DFT results

HfIr5Cd4 (P4/mmm, No. 123); GGA-PBEsol; calculated band gap 0.00 eV
Zr3Pd4In2 (P-3m1, No. 164), at 3 GPa; HSE06; calculated band gap 0.00 eV
In5Te6 (C2/m); LDA; calculated band gap 0.00 eV
PdAl2 (Fm-3m, No. 225); HISS+SOC; calculated band gap 0.00 eV
In4AlP4Sb (Imm2), at 4 GPa; HSE06; calculated band gap 1.30 eV
KGaSe2 (I-42d, No. 122), on the lattice of KInSe2; HSE06; calculated band gap 2.43 eV
Sr2SH2 (P-3m1, No. 164), +4.5% shear strain between [1-100] and [0001]; sX-LDA; calculated band gap 2.21 eV
Sc2AsSb (P63/mmc); HSE03; calculated band gap 0.00 eV
NaSnBr3 (P1, No. 1); HLE17; calculated band gap 2.98 eV
Cu3Sn (P6_3/mmc, No. 194); HSE06; calculated band gap 0.00 eV [experiment: Cu3Sn (phase not stated): band gap = 0 eV (a metal, no gap)]
Al3BAs3Sb (Amm2, No. 38), -1% uniaxial strain along [001]; r²SCAN; calculated band gap 1.05 eV
NbWCo6 (P-3m1, No. 164), on the lattice of NbWIr6; GGA-PBEsol; calculated band gap 0.00 eV
Fe6In2SnPb3 (Imm2, No. 44), at 9 GPa; HSE06 (remark: not the ground state); calculated band gap 0.00 eV
BaMgAuSi2 (I-4m2); LDA; calculated band gap 0.00 eV
Na2ZnGeTe4 (I-4), on the lattice of Na2ZnSnTe4; HSE06; calculated band gap 1.98 eV
Cd4ZnHgSe5Te (Cm, No. 8), +3% uniaxial strain along [001]; HSE06; calculated band gap 0.87 eV